DFT results

Task: estimate the DFT-r2SCAN result for wurtzite cadmium(II) telluride (external pressure of 3 GPa).
Answer: relative change in volume ΔV/V0 -6.194 %

Task: estimate the DFT-PBEsol result for α-Zr [P63/mmc] (at 4 GPa).
Answer: relative change in volume ΔV/V0 -3.802 %

Q: What does DFT-PBEsol give for LaRbO₂ [R3̄m] (external pressure of 2.5 GPa)?
A: The relative change in volume ΔV/V0 is -3.260 %.

Task: estimate the DFT-PBEsol result for hexagonal palladium monotelluride (external pressure of 2 GPa).
Answer: relative change in volume ΔV/V0 -1.636 %

Task: estimate the DFT-PBEsol result for α-trimagnesium diantimonide (external pressure of 1 GPa).
Answer: relative change in volume ΔV/V0 -2.095 %

Q: What does DFT-PBEsol give for scheelite-type barium molybdate(VI) [I4₁/a] (external pressure of 3 GPa)?
A: The relative change in volume ΔV/V0 is -4.215 %.

Task: estimate the DFT-PBEsol result for CdCN2 [R-3m] (at 20 GPa).
Answer: relative change in volume ΔV/V0 -14.63 %

Task: estimate the DFT-PBEsol result for α-AlF3 [R-3c] (at 2.5 GPa).
Answer: relative change in volume ΔV/V0 -6.281 %

Q: What does DFT-PBEsol give for 2H-NbLiS₂ (external pressure of 3 GPa)?
A: The relative change in volume ΔV/V0 is -3.162 %.

Q: What does DFT-PBEsol give for AlB2-type scandium diboride (external pressure of 15 GPa)?
A: The relative change in volume ΔV/V0 is -6.416 %.

Task: estimate the DFT-PBEsol result for NiAs-type CuSn (external pressure of 4 GPa).
Answer: relative change in volume ΔV/V0 -3.849 %